Simulation summary

At the r2SCAN+U+rVV10 level, Bi3NiO6 (P1, #1) shows an atomic volume of 15.1 Å^3/atom.
According to r2SCAN+rVV10, GdNbSiN4 (P21/c, #14) has an atomic volume of 12.0 Å^3/atom.